DFT results

At the r2SCAN+rVV10 level, monoclinic HfO₂, space group P21/c, with Si on 6.25% and Ce on 6.25% of cation sites (stress-free, Hf₂₈Si₂Ce₂O₆₄ SQS supercell, one configuration) shows an average Z*_Born(Si) of 3.92 e, an average Z*_Born(Hf) of 5.12 e, an average Z*_Born(Ce) of 5.44 e and an average Z*_Born(O) of -2.53 e.
At the r2SCAN+rVV10 level, HfO₂:(Si,Ti) in the polar Pca2₁ phase, on 3.12% and 3.12% of cation sites respectively (stress-free, Hf₃₀SiTiO₆₄ SQS supercell, one configuration) shows an average Z*_Born(Si) of 4.34 e, an average Z*_Born(Hf) of 5.21 e, an average Z*_Born(Ti) of 5.30 e and an average Z*_Born(O) of -2.59 e.
According to r2SCAN+rVV10, tetragonal (P42/nmc) ZrO2 with Si on 6.25% of the cation sites (clamped to the polar phase's (001) plane at -1% biaxial strain, in its own lowest orientation, one quasi-random Zr30Si2O64 cell) (remark: the tetragonal cell is distorted, and is tetragonal only on average) has an average Z*_Born(Si) of 3.93 e, an average Z*_Born(Zr) of 5.38 e and an average Z*_Born(O) of -2.64 e.
According to r2SCAN+rVV10, m-HfO₂ (P21/c) with 12.5 cat.% Si clustered on adjacent cation sites (no applied stress or strain, modeled with a Hf₂₈Si₄O₆₄ cell) (remark: the monoclinic phase is strongly distorted) has an average Z*_Born(Si) of 4.17 e, an average Z*_Born(Hf) of 5.09 e and an average Z*_Born(O) of -2.49 e.
At the r2SCAN+rVV10 level, monoclinic (P21/c) Hf0.5Zr0.5O2 with Si on 6.25% of the cation sites (clamped to the polar phase's (111) plane at -1% biaxial strain, in its own lowest orientation, one quasi-random Hf15Zr15Si2O64 cell) (remark: the monoclinic phase is strongly distorted) shows an average Z*_Born(Si) of 4.15 e, an average Z*_Born(Hf) of 5.21 e, an average Z*_Born(Zr) of 5.28 e and an average Z*_Born(O) of -2.59 e.